Computed values

Formula & Space group & Functional & Remark & κ$_{L}$ along a at 300 K (BTE, r2SCAN) [W/mK] & Lattice thermal conductivity along the b axis at 300 K (BTE, r2SCAN) [W/mK] & r2SCAN BTE lattice thermal conductivity along c at 300 K [W/mK] & Mean κ$_{lat}$ at 300 K with no phonon–isotope scattering (r2SCAN phonon BTE) [W/mK] & Lattice contribution to the thermal conductivity at 300 K, maximized over direction (Boltzmann equation, r2SCAN functional) [W/mK] \\
\hline
Zr3RhO & Cmcm & r²SCAN+rVV10 & without scattering by electrons; metallic, and in good metals electrons carry most of the heat; the lattice part leaves out scattering by electrons, so may be too high & 5.42 & 3.69 & 4.98 & 4.78 & 5.42 \\